DFT results

wurtzite GaN, complex of a Be dopant on a Ga site and a Si dopant on a Ga site
functional: HSE
remark: shallow levels aren't counted
sole stable charge state q: 0 e

Sn4(C2O4)(PO4)2 in #14, (001)-oriented surface, outermost layer a half-occupied layer of Sn, subsurface O, from the bulk band edges
functional: HSE
valence band maximum below the vacuum level: 6.3 eV

MgTe in #136, (110)-oriented surface, outermost layer a half-occupied layer of Mg2Te2, subsurface Mg, from the bulk band edges
functional: HSE
valence band maximum below the vacuum level: 6.7 eV

LaAs2 in P21/c, Sn on As's site, site 4e at 0.28 0.62 0.45
functional: r2SCAN+rVV10 with HSE06 band edges
zero-phonon line for electron capture in charge state 0: 0.24 eV
reorganisation energy λ for electron capture by a centre of charge 0: 0.13 eV
average phonon energy ⟨ħω⟩ for electron trapping at a defect of charge 0: 15 meV
lower bound on the Huang–Rhys factor S for electron capture in charge state 0: 8.2
classical barrier for electron capture by multiphonon emission at a center of charge 0: 0.02 eV

SrLa2O4 in #227, (110)-oriented surface, outermost layer a half-occupied layer of La, subsurface O
functional: r²SCAN
position of filled surface states above the valence band edge: 0.53 eV
offset of the empty surface band minimum below the bulk CBM: 1.36 eV
average surface stress (fxx + fyy)/2 (positive in tension): -0.3 N/m

Pb4Zr3TiO12 in #107, (100)-oriented surface, outermost layer Pb4O4, subsurface Zr3TiO8 and, on the other side, outermost layer Zr3TiO8, subsurface Pb4O4
functional: r²SCAN
mean surface energy γ: 0.78 J/m^2
average isotropic surface stress (positive = tensile): 2.0 N/m

hexacelsian (BaAl2Si2O8) in #147, (10-10)-oriented surface, outermost layer a half-occupied layer of BaO2, subsurface AlSiO, from the bulk band edges
functional: r²SCAN
valence band maximum below the vacuum level: 8.0 eV

Cs2HgI4 in #11, (10-1)-oriented surface, outermost layer Cs, subsurface I, from the bulk band edges
functional: r2SCAN+rVV10
valence band maximum below the vacuum level: 5.3 eV

LiNbO2 in #160, (01-111)-oriented surface, outermost layer O, subsurface Nb
functional: r²SCAN
work function: 2.8 eV

Lu2SiO5 in #14, (100)-oriented surface, outermost layer O, subsurface LuO, from the bulk band edges
functional: r²SCAN
electron affinity (EA): 1.2 eV

YHf2N3 in #164, (10-12)-oriented surface, outermost layer YHf2N3, subsurface YHf2N3
functional: r²SCAN
average surface stress (fxx + fyy)/2 (positive in tension): 3.5 N/m

TaVO4 in #109, (100)-oriented surface, outermost layer O, subsurface TaVO2, from the bulk band edges
functional: HSE
valence band maximum below the vacuum level: 7.2 eV

monoclinic ZrO2 in #14, complex of a Ca dopant on a Zr site and a Mg dopant on a Zr site
functional: r²SCAN
remark: the host may rearrange around Ca_Zr–Mg_Zr(-2)
Eb for Ca_Zr′′ + Mg_Zr^× ⇌ (Ca_Zr–Mg_Zr)′′ (isolated defects minus complex): 0.72 eV

Sm2O2Se in P-3m1, (10-10) surface, ending in half a plane of Se over SmO, from the bulk band edges
functional: HSE
remark: 4f levels left out
electron affinity (EA): 2.9 eV

Ba2CaCoV2F14 in #15, (100)-oriented surface, outermost layer a half-occupied layer of F, subsurface Ba
functional: r2SCAN+U
surface energy γ: 0.5 J/m^2

KCuAlF6 in #62, (010)-oriented surface, outermost layer a half-occupied layer of F, subsurface a half-occupied layer of AlF2, a half-occupied layer of F and KCuF2
functional: r²SCAN
surface energy γ: 0.5 J/m^2

C14 NbFe2, neutral Nb monovacancy, niobium-rich environment
functional: r²SCAN
formation energy of the unrelaxed defect: 3.55 eV
net moment change: -3.9 μ_B

Ag2SiS3 in P21/c, (100) surface, ending in Ag over S
functional: r²SCAN
surface energy γ: 0.3 J/m^2

Pb2Bi2Se2S3 in #164
functional: r2SCAN+rVV10
electron affinity of an isolated layer: 4.96 eV
layer thickness between outermost atomic planes: 13.73 Å
single-layer strain on separation from the parent crystal: -0.2 %
interlayer distance in the bulk crystal: 16.52 Å
shortest distance between atoms in adjacent layers: 3.70 Å

TlMoO2(PO4) in #70, (010)-oriented surface, outermost layer 2 O, subsurface 4 O, from the bulk band edges
functional: r²SCAN
valence band maximum below the vacuum level: 6.9 eV

stannite Cu2HgSiTe4, neutral Cu monovacancy, copper-rich environment
functional: r2SCAN+rVV10
formation energy E_f: 0.0 eV

AuCl in I41/amd, interstitial H
functional: HSE
remark: further charges may be stable
(+/-) level relative to the valence band maximum: 0.89 eV
(+/-) level's depth below the conduction band minimum: 1.26 eV

tetragonal LaOF, Mg dopant on a La site, at the chemical potential limit most favorable to the defect
functional: r2SCAN with HSE06 band edges
remark: further charges may be stable
E_form (EF at midgap): 0.73 eV

Mg(VO)2(PO4)2 in P21/c, (010) surface, ending in half a plane of O over V
functional: r2SCAN+U
sphere-integrated magnetic moment of the topmost vanadium atoms: 0.69 μ_B

ZnMnCrS4 in #74, (011)-oriented surface, outermost layer Zn, subsurface 3 S
functional: r²SCAN
work function: 5.8 eV

Ni2TiAl in Fm-3m, (100) surface, ending in 2 Ni over TiAl
functional: r²SCAN
work function: 4.6 eV

ferroelectric LiNbO3, interstitial Ti atom
functional: HSE
luminescence band width at 300 K for capture of a hole by the defect with charge +3: 0.76 eV

MgHgZn2Se4 in #121, Mn dopant on a Mg site
functional: r2SCAN+rVV10 with HSE06 band edges
remark: Its formation energy is below zero at every Fermi level, so either the crystal takes up this defect in bulk, or a competing phase that would limit it isn't listed
number of unpaired electrons (q = +1): 4
number of unpaired electrons (q = 0): 5

anti-K2NiF4-type Sr4P2O, (110)-oriented surface, outermost layer a half-occupied layer of Sr, subsurface Sr2P2O, from the bulk band edges
functional: r2SCAN+rVV10
valence band maximum below the vacuum level: 2.2 eV

Cr3(PO4)2 in #14, neutral P monovacancy, phosphorus-rich environment
functional: r2SCAN+U
formation energy of the unrelaxed defect: 13.53 eV
net moment change: 1 μ_B

LaScSi in I4/mmm, (103) surface, ending in half a plane of Sc over Si
functional: r²SCAN
work function: 3.5 eV

LaBiO4 in C2/c, interstitial H
functional: r2SCAN with HSE06 band edges
remark: further charges may be stable
(+/-) level relative to the valence band maximum: 2.27 eV
(+/-) level's depth below the conduction band minimum: 0.19 eV